orthorhombic Ru2Si in Pnma, point defect V(Si) by RPBE (remark: the same calculation in r2SCAN missed its lab check on diffusion in compounds; its lowest form is Ru vacancy plus Ru on Si's site) -> Esp − E_unrec (∥ b), saddle point minus unreconstructed defect 1.40 eV, migration barrier along c 2.59 eV, c-axis diffusion activation energy Q, E_f + Em, stoichiometric composition at 300 °C 4.71 eV, Em (∥ c) from the lowest metastable minimum on the path 2.28 eV, Esp − E_unrec (∥ c), saddle point minus unreconstructed defect 2.11 eV
the gas-phase ligand exchange SiF4 + AlH(CH3)2 → SiHF3 + Al(CH3)2F by CCSD(T)//ωB97X-D3(BJ) (remark: not checked against measurements) -> molar reaction enthalpy ΔrH at T = 298 K -51.1 kJ mol⁻¹
one Al atom on free-standing monolayer 1H-MoS2 with a 21.8° tilt boundary of pentagons and heptagons, with Mo-Mo bonds, where it lands, in a periodic sheet of 120 atoms by r²SCAN+rVV10 (remark: the cell has a second, opposite boundary) -> HOMO energy referenced to vacuum at the atom-bearing face -5.40 eV, E_LUMO vs. vacuum level on the side with the atom -5.25 eV
pristine W(110), reaction C5H13O2Si* + H2 → C5H14O2Si + H* at a full inhibitor layer of trimethoxy(propyl)silane (bound by Si(nPr)(OMe)3 → SiC5H13O2* + CH2O* + ½ H2; 2.0 per nm²), A = 1.48 nm², P = 10 Pa by transition-state theory on rev-vdW-DF2//r²SCAN+rVV10 (remark: r2SCAN+rVV10 missed its lab check on layers' densities and losses; a higher saddle may lie on the way; the loss may only thin the layer; the reference surface relaxed to a lower form) -> log10(r_net / s⁻¹) per site at 150 °C, competing reactions neglected -4.7, log10(r_net / s⁻¹) per site at 250 °C, competing reactions neglected -0.9, log10(r_net / s⁻¹) per site at 350 °C, competing reactions neglected 0.9, log10(r_net / s⁻¹) per site at 450 °C, competing reactions neglected 1.7
monoclinic HfO2 in P21/c, point defect Te(O), 3-fold Hf-coordinated O site, mean distance 2.08 Å, total magnetic moment 0 μB for q = +2 and 1 μB for q = +1 by HSE06 (remark: it has rearranged away from the named sites; one charge is never the lowest (negative U); such barriers missed their lab check, and real ones can be far lower) -> Marcus activation energy for electron capture by the defect in charge state +2 0.12 eV
amorphous In-Ga-Zn-O (In:Ga:Zn = 1:1:4), Zn atom (bonded to 4 O; 3.49 Å from the defect) at interstitial H (charge -1; as a hydroxyl; nearest metals Zn at 2.4 Å, Zn at 2.5 Å, Ga at 2.5 Å, Ga at 2.8 Å and In at 3.2 Å) by HSE06 on r²SCAN geometries (remark: such values missed their lab check; a learned potential made the glass; it may ionize in a larger cell; metals trap two of the electrons, and in HSE06 such forms are almost never as stable as charge +1; includes a lasting rearrangement of the glass) -> electric quadrupole interaction constant C_Q(⁶⁷Zn) 25.7 MHz
H3O⁺-assisted cleavage of the Mo–O bond by HF in water for the MoO2(OH)-OMoO2OH cluster model of MoO3, explicit solvation by 3 extra waters, 1 molar etchant in preassociated form, bond from metal to entering group formed first by r²SCAN-D4/SMD//B3LYP-D4 (remark: this method missed its lab check; the change with temperature is unreliable; rough, as its top isn't a saddle; B3LYP-D4 and ωB97M-V disagree, so the saddle may be misplaced; the metal has fewer neighbors than in many solids, so may react far more easily than its film; the metal may hold too few waters; ωB97M-V's barriers on metals are below measured ones; forms with a further bridge, which can be much lower, were left out) -> per-bond log10 TST rate (rate in s⁻¹) for 1 M preassociated etchant at T = 80 °C 6.9
reaction Co(Me-amd)2* → Co(CH3NC(CH3)NCH2)(Me-amd)* + H* on Co/Si-terminated CoSi(100) precovered with 6.4 Cl per nm², 1.56 nm² cell, Me-amd: N,N'-dimethylacetamidinate by r²SCAN+rVV10//rev-vdW-DF2 (remark: the same calculation in rev-vdW-DF2 missed its lab check on clean surfaces' barriers; the energy of spin polarization is rev-vdW-DF2's; the slab's lower magnetic state isn't used; may be bound too weakly, as this method favours another spin) -> activation energy from the adsorbed reactant 1.15 eV, apparent activation barrier, referenced to the gas-phase reactant -1.48 eV
sp²-bonded a-BN with one extra Ru atom, q = +2, ensemble mean over amorphous models, lowest-energy site in each by r2SCAN (remark: this method missed its lab check; the glass is a bond-switching model) -> nearest-neighbour distance from Ru 2.04 Å
pristine Ru(0001), reaction CoCp(CO)2 → Co(C5H5)(CO)* + CO* (CoCp(CO)2 = dicarbonyl(cyclopentadienyl)cobalt) at a full inhibitor layer of (dimethylamino)trimethylsilane (bound by SiMe3(NMe2) → SiC5H14N* + ½ H2; 1.9 per nm²), less one molecule per cell,, 1.57 nm² supercell by r²SCAN+rVV10 -> q_Bader of the reacting Co atom at the transition state 0.56 e, q_Bader of the reacting C atom at the transition state 0.76 e
gas-phase dissociation InH2(iPr) → InH(iPr) + H by B2GP-PLYP-D3(BJ)//ωB97X-D3(BJ) (remark: not checked against measurements) -> bond dissociation energy D_0 2.85 eV
isolated neutral C–Ni atom pair, sign convention: + for a positive Ni end, state: lowest found by scalar-relativistic r²SCAN -> dipole moment μ at an interatomic distance of 0.8 Å -0.99 D, dipole moment μ at an interatomic distance of 0.9 Å -0.69 D, dipole moment μ at an interatomic distance of 1 Å -0.23 D, dipole moment μ at an interatomic distance of 1.1 Å 0.33 D, dipole moment μ at an interatomic distance of 1.2 Å -0.16 D, dipole moment μ at an interatomic distance of 1.3 Å 0.55 D